Simulation summary

Calculations on LiGeP (R3m, #160) with RPA@r²SCAN yield an E$_f$ of -0.35 eV/atom. With DFT-r2SCAN, we obtain for SnNi$_3$ (I4/mmm, #139) an E$_f$ of -0.11 eV/atom. When SnNi3 (P63/mmc) is measured, the formation enthalpy is -97.3 kJ/mol, or -0.252 eV/atom (298 K).